Compound & Space group & Functional & Formation energy [eV/atom] & observed \\
\hline
TiNi15Al4 & P4/mmm & r²SCAN & -0.44 & - \\
RhNi$_{2}$Sc & P4/mmm, #123 & r²SCAN & -0.48 & - \\
Pd$_{3}$NiHf$_{3}$As$_{4}$ & Pm, #6 & r²SCAN & -0.82 & - \\
Ag$_{3}$CuSr$_{4}$ & Pmm2, #25 & r²SCAN & -0.22 & - \\
Ga$_{2}$Ni$_{8}$Si & C2/m, #12 & r²SCAN & -0.28 & - \\
Sc8Fe2Rh & C2/m & r²SCAN & -0.10 & - \\
TiPdF$_{6}$ & R-3, #148 & r²SCAN & -2.83 & - \\
NiBr$_{3}$ & R-3, #148 & r2SCAN+U+rVV10 & -0.34 & - \\
ZnPd$_{4}$Ni & P4/mmm, #123 & r²SCAN & -0.23 & - \\
HfCoF$_{6}$ & R-3m, #166 & r2SCAN+U & -3.42 & - \\
LaNaTeS & R-3m, #166 & r2SCAN+rVV10 & -1.86 & - \\
Sr$_{5}$Ge$_{2}$Te$_{2}$ & Cmce, #64 & r2SCAN+rVV10 & -1.32 & - \\
C$_{10}$H$_{8}$Br$_{2}$CdCl$_{2}$N$_{2}$ & P2$_{1}$/c, #14 & r2SCAN+rVV10 & -0.17 & - \\
TaLiO$_{3}$ & P4mm, #99 & r²SCAN & -2.85 & TaLiO3 (hexagonal, R3c): formation enthalpy = -1419.2 kJ/mol (298 K) \\
HfGaRbSe$_{3}$ & P2$_{1}$/m, #11 & r2SCAN+rVV10 & -1.24 & - \\
Pd$_{9}$NiMn$_{2}$ & P4/mmm, #123 & r²SCAN & -0.23 & - \\
NpRbCsF$_{6}$ & P-31c, #163 & r2SCAN+U & -3.56 & - \\
EuCm$_{3}$(PO$_{4}$)$_{4}$ & Cm, #8 & r²SCAN & -3.10 & - \\
Au$_{5}$Cu$_{5}$Pd$_{2}$ & C2/m, #12 & r²SCAN & -0.05 & - \\
Ba5Sb3O & I4/mcm & r2SCAN+rVV10 & -1.67 & - \\
Y2MoSiO8 & I-4 & r²SCAN & -3.18 & - \\
U$_{3}$O$_{7}$F & Amm2, #38 & r2SCAN+U & -3.53 & - \\
KCaC$_{2}$O$_{6}$ & C2/c, #15 & r²SCAN & -1.95 & - \\
LaRh$_{2}$GeBi & P4/nmm, #129 & r²SCAN & -0.76 & - \\